ordered Ta0.5Nb0.5Ni3 in No. 25, ε_biax = +1.5% in the (100) plane; PBE; lattice constant a 4.203 angstrom; unit-cell edge length b 5.190 angstrom; length of lattice vector c 4.620 angstrom; density ρ 10.31 g cm⁻³; mean NN distance 2.572 angstrom; minimum first-shell distance around Ta 2.599 angstrom
K3CoGe4 in Pmmn; PBE; lattice constant a 6.837 angstrom; unit-cell edge length b 12.65 angstrom; length of lattice vector c 5.517 angstrom
hcp Ru in No. 194; PBEsol; lattice constant a 2.692 angstrom; length of lattice vector c 4.245 angstrom; density ρ 12.60 g cm⁻³; mean NN distance 2.631 angstrom [measured: a = 2.7, c = 4.27 Å (hcp, 298 K), density = 12.41 g/cm³ (hcp, 298 K)]
ordered Mg0.8Cd0.2O in No. 71, pressurized to 8 GPa; PBEsol; lattice constant a 2.992 angstrom; unit-cell edge length b 4.292 angstrom; length of lattice vector c 15.16 angstrom; density ρ 4.942 g cm⁻³; mean NN distance 2.071 angstrom; minimum first-shell distance around Mg 2.028 angstrom